transition-state theory on rev-vdW-DF2//r²SCAN+rVV10 gives MoCl5 adsorbed on a full inhibitor layer of butanethiol (bound by BuSH → C4H9S* + H*; 0.7 per nm²) on dried a-SiO2 with strained, exposed Si sites and 1.4 free OH/nm² (1.45 nm² surface unit cell) (remark: not checked against measurements; one patch of a glass that a learned potential made; the slab has a lower form; with estimated vibrations) a log10 of the molecular desorption rate constant in s⁻¹ at 250 °C of 12.1.